DFT results

## rock-salt holmium monotelluride
r2SCAN+rVV10 results
Bader partial charge averaged over Ho sites: 1.54 e
Bader partial charge averaged over Te sites: -1.54 e

## SrCd2MnF8 in I-4
HSE results
computed electronic band gap: 4.31 eV

## Cu3(TeO3)2F2 in C2/m
r2SCAN+U+rVV10 results
oxygen 2p occupation number per atom: 5.1
O 2p-band center vs. VBM (occupied states): -3.13 eV
fluorine 2p occupation number per atom: 5.7
F 2p-band center vs. VBM (occupied states): -2.90 eV

## BiInSe2 in R-3m
r2SCAN+rVV10 results
plasmonic quality factor −ε1/ε2 at 633 nm: 0.06
solar-weighted absorptance of an optically thick sample: 40 %
visible light transmittance of a 10 nm film: 15 %
hyperbolic spectral bandwidth Δ(ħω): 0.00 eV
average interband contribution to Im(ε) in the 800–2500 nm range: 27

## ZnCoTeO6 in P-31c
r2SCAN+U results
spacing between the uppermost valence band and the next one of like spin: 0.00 eV

## Sr3AgZn3 in C2/m
r²SCAN results
ρλ figure of merit along the worst transport axis: 46.4 ×10⁻¹⁶ Ω m²

## C32H22CuF2N6S4 in C2/m
r2SCAN+rVV10 results
conduction-band effective mass along b: 20 mₑ
electron effective mass along a direction 3° from [001]: 37 mₑ

## La6MnSb2 in P-62m
r2SCAN+rVV10 results
ΔEf: -0.70 eV/atom

## Pr12Re5C15 in P-62m
r²SCAN results
shortest C–C bond length: 1.35 angstrom
nearest-neighbour Re–C distance: 1.89 angstrom
nearest-neighbour Pr–C distance: 2.53 angstrom

## CsNa2Cd2Cl7 in I4/mmm
r2SCAN+rVV10 results
Bader partial charge averaged over Cs sites: 0.89 e
Bader partial charge averaged over Na sites: 0.87 e
Bader partial charge averaged over Cd sites: 1.24 e
Bader partial charge averaged over Cl sites: -0.73 e

## Y2SiO4(CO3) in P-1
r²SCAN results
valence-band separation Ev1 − Ev2: 0.18 eV

## Sr5Bi2Te2S6 in P-3m1
r2SCAN shifted to the HSE06 gap+SOC results
n∞: 3.01
high-frequency relative permittivity: 9.08
index of refraction n for 589 nm light: 3.25
birefringence Δn at long wavelengths: 0.335
Δn(589 nm): 0.020
direct-transition absorption onset at α = 1 × 10⁴ cm⁻¹: 0.72 eV